crystal, symmetry, system, functional, remark, result
cubic NbO (niobium monoxide), Pm-3m, at the r2SCAN equilibrium geometry, HSE06 + Boltzmann transport with a constant mean free path, the same calculation in r2SCAN missed its lab check; the mean Hall coefficient's sign depends on the scattering that is assumed, ordinary low-field Hall coefficient RH at 295 K (negative for electrons) -0.147 ×10⁻¹⁰ m³/C
Ni2In3, P-3m1, r2SCAN structure, PBEsol + Boltzmann transport with a constant relaxation time, the same calculation in r2SCAN missed its lab check on Hall coefficients for a constant mean free path, "ordinary RH (B ∥ a, B → 0, 295 K) 2.79 ×10⁻¹⁰ m³/C; RH (ordinary, B → 0, B ∥ c, T = 295 K, negative if electron-like) 4.00 ×10⁻¹⁰ m³/C; ordinary ⟨RH⟩ (295 K, B → 0, orientation average) 3.19 ×10⁻¹⁰ m³/C"
CaHg3, P63/mmc, r2SCAN structure, PBEsol + Boltzmann transport with a constant mean free path, the same calculation in r2SCAN missed its lab check; a component's sign depends on the scattering that is assumed, "ordinary RH (B ∥ a, B → 0, 295 K) -2.72 ×10⁻¹⁰ m³/C; RH (ordinary, B → 0, B ∥ c, T = 295 K, negative if electron-like) 0.618 ×10⁻¹⁰ m³/C; ordinary ⟨RH⟩ (295 K, B → 0, orientation average) -1.61 ×10⁻¹⁰ m³/C"
Nb5Pd4As4, I4/m, r2SCAN structure, PBEsol + Boltzmann transport with a constant relaxation time, the same calculation in r2SCAN missed its lab check on Hall coefficients for a constant mean free path, "ordinary RH (B ∥ a, B → 0, 295 K) 1.26 ×10⁻¹⁰ m³/C; RH (ordinary, B → 0, B ∥ c, T = 295 K, negative if electron-like) 10.6 ×10⁻¹⁰ m³/C; ordinary ⟨RH⟩ (295 K, B → 0, orientation average) 4.37 ×10⁻¹⁰ m³/C"
monoclinic Pb2P3O10, Cm, "r2SCAN cell and atomic positions, with b > a > c", r²SCAN+SOC + Boltzmann transport with a constant mean free path, the same calculation in r2SCAN missed its lab check; a component's sign depends on the scattering that is assumed; so anisotropic that a polycrystal's value can lie far from the mean, "ordinary ⟨RH⟩ (295 K, B → 0, orientation average) 5.19 ×10⁻¹⁰ m³/C"
C15 Laves phase BaPd2, -, at the r2SCAN equilibrium geometry, PBEsol + Boltzmann transport with a constant relaxation time, the same calculation in r2SCAN missed its lab check on Hall coefficients for a constant mean free path; the mean Hall coefficient's sign depends on the scattering that is assumed, ordinary low-field Hall coefficient RH at 295 K (negative for electrons) 8.20 ×10⁻¹⁰ m³/C
hexagonal Zr2NiP2, P63/mmc, at the r2SCAN equilibrium geometry, r²SCAN + Boltzmann transport with a constant mean free path, this method missed its lab check, "ordinary RH (B ∥ a, B → 0, 295 K) -11.7 ×10⁻¹⁰ m³/C; RH (ordinary, B → 0, B ∥ c, T = 295 K, negative if electron-like) -16.4 ×10⁻¹⁰ m³/C; ordinary ⟨RH⟩ (295 K, B → 0, orientation average) -13.3 ×10⁻¹⁰ m³/C"
Ta3B4, Immm, "r2SCAN structure, axes a < b < c", r²SCAN+SOC + Boltzmann transport with a constant mean free path, the same calculation in r2SCAN missed its lab check; a component's sign depends on the scattering that is assumed, "ordinary RH (B ∥ a, B → 0, 295 K) -2.13 ×10⁻¹⁰ m³/C; weak-field ordinary Hall coefficient at 295 K with the magnetic field along the b axis -0.104 ×10⁻¹⁰ m³/C; RH (ordinary, B → 0, B ∥ c, T = 295 K, negative if electron-like) -1.56 ×10⁻¹⁰ m³/C; ordinary ⟨RH⟩ (295 K, B → 0, orientation average) -1.26 ×10⁻¹⁰ m³/C"
tetragonal MgPt5As, P4/mmm, at the r2SCAN equilibrium geometry, r²SCAN + Boltzmann transport with a constant relaxation time, this method missed its lab check on Hall coefficients for a constant mean free path, "ordinary RH (B ∥ a, B → 0, 295 K) 4.15 ×10⁻¹⁰ m³/C; RH (ordinary, B → 0, B ∥ c, T = 295 K, negative if electron-like) 1.77 ×10⁻¹⁰ m³/C; ordinary ⟨RH⟩ (295 K, B → 0, orientation average) 3.36 ×10⁻¹⁰ m³/C"
orthorhombic CaIrIn4, Pmma, r2SCAN-optimized geometry with lattice parameters b < c < a, r²SCAN + Boltzmann transport with a constant relaxation time, this method missed its lab check on Hall coefficients for a constant mean free path, "ordinary RH (B ∥ a, B → 0, 295 K) 9.59 ×10⁻¹⁰ m³/C; weak-field ordinary Hall coefficient at 295 K with the magnetic field along the b axis 10.7 ×10⁻¹⁰ m³/C; RH (ordinary, B → 0, B ∥ c, T = 295 K, negative if electron-like) 7.78 ×10⁻¹⁰ m³/C; ordinary ⟨RH⟩ (295 K, B → 0, orientation average) 9.37 ×10⁻¹⁰ m³/C"
orthorhombic SrCdGe, Pnma, r2SCAN-optimized geometry with lattice parameters b < a < c, r²SCAN+SOC + Boltzmann transport with a constant relaxation time, "the same calculation in r2SCAN missed its lab check on Hall coefficients for a constant mean free path; its Fermi surface is small, so slight doping could change this greatly; the mean Hall coefficient's sign depends on the scattering that is assumed", "ordinary RH (B ∥ a, B → 0, 295 K) -98.0 ×10⁻¹⁰ m³/C; weak-field ordinary Hall coefficient at 295 K with the magnetic field along the b axis -18.9 ×10⁻¹⁰ m³/C; RH (ordinary, B → 0, B ∥ c, T = 295 K, negative if electron-like) -2.85 ×10⁻¹⁰ m³/C; ordinary ⟨RH⟩ (295 K, B → 0, orientation average) -39.9 ×10⁻¹⁰ m³/C"
hexagonal PbTa3S6, P63/mcm, at the r2SCAN equilibrium geometry, r²SCAN+SOC + Boltzmann transport with a constant relaxation time, the same calculation in r2SCAN missed its lab check on Hall coefficients for a constant mean free path; so anisotropic that a polycrystal's value can lie far from the mean, "ordinary RH (B ∥ a, B → 0, 295 K) 11.1 ×10⁻¹⁰ m³/C; RH (ordinary, B → 0, B ∥ c, T = 295 K, negative if electron-like) 14.9 ×10⁻¹⁰ m³/C; ordinary ⟨RH⟩ (295 K, B → 0, orientation average) 12.4 ×10⁻¹⁰ m³/C"
Pd5SnSi, P4/mmm, r2SCAN structure, LAK + Boltzmann transport with a constant relaxation time, the same calculation in r2SCAN missed its lab check on Hall coefficients for a constant mean free path, "ordinary RH (B ∥ a, B → 0, 295 K) 7.72 ×10⁻¹⁰ m³/C; RH (ordinary, B → 0, B ∥ c, T = 295 K, negative if electron-like) 2.40 ×10⁻¹⁰ m³/C; ordinary ⟨RH⟩ (295 K, B → 0, orientation average) 5.94 ×10⁻¹⁰ m³/C"
cubic Nb3Bi, Pm-3n, at the r2SCAN equilibrium geometry, r²SCAN+SOC + Boltzmann transport with a constant relaxation time, the same calculation in r2SCAN missed its lab check on Hall coefficients for a constant mean free path; the mean Hall coefficient's sign depends on the scattering that is assumed, ordinary low-field Hall coefficient RH at 295 K (negative for electrons) -0.049 ×10⁻¹⁰ m³/C
Li2Ni12P7, P-6, r2SCAN structure, HSE06 + Boltzmann transport with a constant relaxation time, the same calculation in r2SCAN missed its lab check on Hall coefficients for a constant mean free path; a component's sign depends on the scattering that is assumed; so anisotropic that a polycrystal's value can lie far from the mean, "ordinary RH (B ∥ a, B → 0, 295 K) 5.40 ×10⁻¹⁰ m³/C; RH (ordinary, B → 0, B ∥ c, T = 295 K, negative if electron-like) -1.87 ×10⁻¹⁰ m³/C; ordinary ⟨RH⟩ (295 K, B → 0, orientation average) 2.97 ×10⁻¹⁰ m³/C"
Zr5Ge3, P63/mcm, r2SCAN structure, HSE06 + Boltzmann transport with a constant relaxation time, the same calculation in r2SCAN missed its lab check on Hall coefficients for a constant mean free path, "ordinary RH (B ∥ a, B → 0, 295 K) 1.45 ×10⁻¹⁰ m³/C; RH (ordinary, B → 0, B ∥ c, T = 295 K, negative if electron-like) 15.5 ×10⁻¹⁰ m³/C; ordinary ⟨RH⟩ (295 K, B → 0, orientation average) 6.12 ×10⁻¹⁰ m³/C"
cubic Li2AgPb, F-43m, -, RPBE + Boltzmann transport with electron-phonon scattering, the same calculation in r2SCAN missed its lab check on Hall coefficients for a constant mean free path, ordinary low-field Hall coefficient RH at 295 K (negative for electrons) 2.57 ×10⁻¹⁰ m³/C; Hall mobility limited by electron-phonon scattering at T = 295 K 15 cm² V⁻¹ s⁻¹
hexagonal SrAu5, P6/mmm, at the r2SCAN equilibrium geometry, r²SCAN+SOC + Boltzmann transport with a constant mean free path, the same calculation in r2SCAN missed its lab check, "ordinary RH (B ∥ a, B → 0, 295 K) -1.81 ×10⁻¹⁰ m³/C; RH (ordinary, B → 0, B ∥ c, T = 295 K, negative if electron-like) -6.01 ×10⁻¹⁰ m³/C; ordinary ⟨RH⟩ (295 K, B → 0, orientation average) -3.21 ×10⁻¹⁰ m³/C"
Rh3In2S2, R-3m, r2SCAN structure, r²SCAN + Boltzmann transport with a constant relaxation time, this method missed its lab check on Hall coefficients for a constant mean free path, "ordinary RH (B ∥ a, B → 0, 295 K) 6.34 ×10⁻¹⁰ m³/C; RH (ordinary, B → 0, B ∥ c, T = 295 K, negative if electron-like) 9.33 ×10⁻¹⁰ m³/C; ordinary ⟨RH⟩ (295 K, B → 0, orientation average) 7.34 ×10⁻¹⁰ m³/C"
SrMg2 Laves phase, -, at the r2SCAN equilibrium geometry, r²SCAN+SOC + Boltzmann transport with a constant mean free path, the same calculation in r2SCAN missed its lab check, "ordinary RH (B ∥ a, B → 0, 295 K) 10.4 ×10⁻¹⁰ m³/C; RH (ordinary, B → 0, B ∥ c, T = 295 K, negative if electron-like) 2.45 ×10⁻¹⁰ m³/C; ordinary ⟨RH⟩ (295 K, B → 0, orientation average) 7.74 ×10⁻¹⁰ m³/C"
CsCl-type AgZn, -, at the r2SCAN equilibrium geometry, r²SCAN + Boltzmann transport with a constant relaxation time, this method missed its lab check on Hall coefficients for a constant mean free path; the mean Hall coefficient's sign depends on the scattering that is assumed, ordinary low-field Hall coefficient RH at 295 K (negative for electrons) 0.044 ×10⁻¹⁰ m³/C
orthorhombic NiGe2 (nickel digermanide), Cmce, "DFT structure at the r2SCAN level, a axis longest and c shortest", PBEsol + Boltzmann transport with a constant mean free path, the same calculation in r2SCAN missed its lab check, "ordinary RH (B ∥ a, B → 0, 295 K) 3.88 ×10⁻¹⁰ m³/C; weak-field ordinary Hall coefficient at 295 K with the magnetic field along the b axis -0.799 ×10⁻¹⁰ m³/C; RH (ordinary, B → 0, B ∥ c, T = 295 K, negative if electron-like) -1.14 ×10⁻¹⁰ m³/C; ordinary ⟨RH⟩ (295 K, B → 0, orientation average) 0.647 ×10⁻¹⁰ m³/C"
B2 nickel beryllide, -, at the r2SCAN equilibrium geometry, r²SCAN + Boltzmann transport with a constant mean free path, this method missed its lab check; the lattice has imaginary phonons at 295 K in one or more functionals; the mean Hall coefficient's sign depends on the scattering that is assumed, ordinary low-field Hall coefficient RH at 295 K (negative for electrons) -0.772 ×10⁻¹⁰ m³/C
orthorhombic ZrRhP, Pnma, r2SCAN-optimized geometry with lattice parameters b < a < c, PBEsol + Boltzmann transport with a constant relaxation time, the same calculation in r2SCAN missed its lab check on Hall coefficients for a constant mean free path; the mean Hall coefficient's sign depends on the scattering that is assumed, "ordinary RH (B ∥ a, B → 0, 295 K) -106 ×10⁻¹⁰ m³/C; weak-field ordinary Hall coefficient at 295 K with the magnetic field along the b axis -52.1 ×10⁻¹⁰ m³/C; RH (ordinary, B → 0, B ∥ c, T = 295 K, negative if electron-like) -21.7 ×10⁻¹⁰ m³/C; ordinary ⟨RH⟩ (295 K, B → 0, orientation average) -60.0 ×10⁻¹⁰ m³/C"